DFT results

## Nb2RuCu (P4/mmm)
PBEsol results
calculated band gap: 0.00 eV

## cubic FeLaO6Ra2 (Fm-3m)
r2SCAN results
remark: not the ground state; doubtful
direction-averaged hole mass m_h (harmonic mean): 1.963 mₑ

## tetragonal Ag3SbTe4 (I-42m)
AM05 results
heat of formation: 0.14 eV per atom

## rhombohedral CsO8RbS2Sr (R3m), fixed CsRbSrSe2O8 cell
r2SCAN+D3(BJ) results
remark: without LO-TO splitting
highest-frequency Γ mode without LO–TO splitting: 1161 cm-1

## triclinic H4LiNa3Te4 (P1)
r2SCAN results
remark: doubtful
wavenumber of the lowest-lying optical phonon at the Brillouin zone centre (negative if imaginary): 29.17 cm-1
mean high-frequency relative permittivity: 3.211
n_avg (long-wavelength limit, mean over directions): 1.792

## monoclinic OTa6 (C2/m), at 10 GPa
BEEF-vdW results
cell volume per atom: 15.9 Å³/atom

## rhombohedral Bi2HfMgO6 (R3)
PBEsol results
heat of formation: -2.22 eV per atom

## monoclinic ordered AlP0.625Sb0.375 (Pm), (010)-plane biaxial strain: +0.75%
r2SCAN results
cell volume per atom: 23.8 Å³/atom

## tetragonal Pd4Ru2Sc3Zr3 (I4/mmm), (110)-plane biaxial strain: -0.8%
SevenNet-l3i5 (machine-learned potential) results
remark: without LO-TO splitting
highest-frequency Γ mode without LO–TO splitting: 234 cm-1

## Pb2HfGeN4 (Cm)
SevenNet-0 (machine-learned potential) results
cell volume per atom: 16.8 Å³/atom

## rhombohedral ordered Mg0.6Hg0.4Te (R3m), at 2 GPa
PET-MAD-S 1.6 (machine-learned potential) results
wavenumber of the lowest-lying optical phonon at the Brillouin zone centre (negative if imaginary): 16.07 cm-1

## orthorhombic Ga2InPd3Rh3Zn3 (Cmm2), at 2 GPa
MACE-MPA-0 (machine-learned potential) results
wavenumber of the lowest-lying optical phonon at the Brillouin zone centre (negative if imaginary): 58.78 cm-1

## orthorhombic S8SnV2W (Pmm2)
HSE06+D3(BJ) results
electronic density of states near the Fermi level (within about 0.4 eV): 0.192 states/eV per atom
spin polarization ratio near the Fermi energy: 19.07 %
largest single-site spin moment (m_max): 1.228 Bohr magnetons

## trigonal InSiTe3 (P-31m), [1-100] axis strained uniaxially by -2.4%
LDA results
calculated direct band gap: 0.500 eV

## cubic BAs (F-43m), +3% uniaxial strain along [001]
r2SCAN results
calculated band gap: 1.12 eV
measured: unstrained BAs (zincblende, F-43m): band gap = 1.82 eV

## orthorhombic SrRuO3 (SRO) (Imma)
PBEsol results
electronic density of states near the Fermi level (within about 0.2 eV): 0.495 states/eV per atom
spin polarization ratio near the Fermi energy: -19.74 %
largest single-site spin moment (m_max): 1.054 Bohr magnetons
measured: SrRuO3 (perovskite, Pnma): ordered moment = 1.4 μB (for Ru, neutron diffraction)